Q: What does HSE06-D3(BJ) on r2SCAN+rVV10 geometries give for one H2O molecule on free-standing pristine monolayer InSe (at the transition state for passing through) (remark: bonds of the sheet break open)?
A: The calculated gap between the filled and empty levels at Γ (in a periodic sheet of 64 atoms) is 2.27 eV.

Q: What does transition-state theory with Eckart tunneling on PBE0-D3(BJ)//ωB97X-D3(BJ) give for the vapor-phase ligand metathesis of Si(CH3)4 with AlH3 giving SiH(CH3)3 and AlH2(CH3) (remark: not checked against measurements)?
A: The log10 of the rate constant in cm³ molecule⁻¹ s⁻¹ (100 °C, high-pressure limit) is -24.7, the log10 of the rate constant in cm³ molecule⁻¹ s⁻¹ (200 °C, high-pressure limit) is -22.4, the log10 of the rate constant in cm³ molecule⁻¹ s⁻¹ (300 °C, high-pressure limit) is -20.8 and the log10 of the rate constant in cm³ molecule⁻¹ s⁻¹ (400 °C, high-pressure limit) is -19.7.

Q: What does rev-vdW-DF2 give for the reaction CH3CO* + O* → CH2CO* + OH* on Ir(111) (remark: the barrier may be too low, as DFT didn't follow the whole path)?
A: The C-H distance in the transition state (breaking bond) is 1.64 Å, the H-O distance in the transition state (forming bond) is 1.09 Å, the magnitude of the transition state's imaginary frequency (rigid slab) is 160 cm-1, the net Bader charge on the adsorbate in the transition state is -0.93 e and the zero-point correction to the forward barrier is -0.11 eV.

Task: estimate the PW6B95-D3(BJ)//ωB97X-D3(BJ) result for the gas-phase proton-transfer reaction Zn(C2H5)2 + HCOOH → Zn(C2H5)(HCOO) + C2H6 (remark: the same calculation in ωB97M-V missed its lab check on activation energies).
Answer: activation enthalpy at 298 K (from separated reactants, singlet path) -0.5 kJ/mol